Calculated properties

| formula | space group | system | theory | γ_surf [J m⁻²] | measured |
|---|---|---|---|---|---|
| Pd | - | (110) face, 5.5 Å slab | GGA-PBEsol | 2.07 | Pd (fcc, Fm-3m): mean surface energy 2.1 J/m² |
| 1T-PdTe₂ | - | (101̄0) face, 14.2 Å slab | SevenNet-0 (machine-learned potential) | 0.16 | - |
| YGa₂ | P6/mmm, no. 191 | (112̄0) face, 4.2 Å slab | PET-OMAD-S (machine-learned potential) | 1.25 | - |
| In₂PAs | R3m, no. 160 | (112̄0) face, 4.2 Å slab | GGA-PBEsol | 0.50 | - |
| Ag₂CoSn | P4/nmm, no. 129 | (100) face, 8.2 Å slab | PET-OMat-S (machine-learned potential) | 0.97 | - |
| C54-TiSi₂ | - | (010) face, 10.3 Å slab | GGA-PBE | 1.89 | - |
| SnO₂ | P3₂21, no. 154 | (0001) face, 6.4 Å slab | GGA-PBE | 0.76 | - |
| Cs₂TiBrICl₄ | I4mm, no. 107 | (100) face, 14.8 Å slab | LDA | 0.16 | - |